Q: What does r²SCAN+rVV10 give for CsBa2I5 (space group P21/c)?
A: The iodine loss energy referenced to the elemental solid is 3.18 eV per I atom and the mass fraction released as I in the first step is 48.7 %.

Task: estimate the rev-vdW-DF2 result for tetragonal CsGaI$_{4}$ (cesium tetraiodogallate) (space group P4$_{2}$/nmc) (remark: the crystal is unstable).
Answer: iodine loss energy referenced to the elemental solid 0.28 eV per I atom

Task: estimate the r²SCAN+D4 result for ScTeI (space group Pmmn) (remark: the crystal is unstable).
Answer: iodine loss energy referenced to the elemental solid 1.31 eV per I atom

Q: What does r²SCAN+rVV10 give for triclinic Ca$_{6}$PtI$_{10}$ (space group P$\bar{1}$) (remark: the crystal is unstable)?
A: The iodine loss energy referenced to the elemental solid is 0.26 eV per I atom.

Task: estimate the r²SCAN+rVV10 result for I6 Na1 Sc2 (space group P3, No. 143).
Answer: iodine loss energy referenced to the elemental solid 1.96 eV per I atom and mass fraction released as I in the first step 72.6 %

Q: What does r²SCAN+rVV10 give for triclinic Lu$_{6}$PtI$_{10}$ (space group P$\bar{1}$)?
A: The iodine loss energy referenced to the elemental solid is 2.06 eV per I atom and the mass fraction released as I in the first step is 50.5 %.

Q: What does a search for the first decomposition (r²SCAN+rVV10), in part estimated by learned potentials give for I10 La6 Os1 (space group P1̄, No. 2) (remark: the crystal is unstable)?
A: The iodine loss energy referenced to the elemental solid is 2.10 eV per I atom.

Task: estimate the r²SCAN+D4 result for rhombohedral ZrIBr (space group R3m) (remark: the crystal is unstable).
Answer: iodine loss energy referenced to the elemental solid 1.36 eV per I atom

Task: estimate the r²SCAN+rVV10 result for hexagonal Cs$_{3}$Zr$_{2}$I$_{9}$ (space group P6$_{3}$/mmc).
Answer: iodine loss energy referenced to the elemental solid 1.49 eV per I atom and mass fraction released as I in the first step 14.7 %

Task: estimate the optB86b-vdW result for rhombohedral Ba$_{2}$SbI (space group R$\bar{3}$m).
Answer: iodine loss energy referenced to the elemental solid 2.83 eV per I atom

Q: What does r²SCAN+rVV10 give for I6 Mg2 Th1 (space group P3m1, No. 156)?
A: The iodine loss energy referenced to the elemental solid is 1.82 eV per I atom and the mass fraction released as I in the first step is 48.7 %.

Task: estimate the optB86b-vdW result for monoclinic La$_{4}$InI$_{5}$ (space group C2/m) (remark: the crystal is unstable).
Answer: iodine loss energy referenced to the elemental solid 1.89 eV per I atom

Task: estimate the r2SCAN meta-GGA result for Cs2TiI6 (space group Fm-3m) (species: I, start: crystal).
Answer: iodine loss energy referenced to the elemental solid 0.68 eV per I atom and mass fraction released as I in the first step 11.8 %